Computed values

Task: estimate the LDA result for the (100) facet of U₂Co₂Al intermetallic (P4/mbm, No. 127) (thickness t = 7.0 Å).
Answer: workfunction 3.3 eV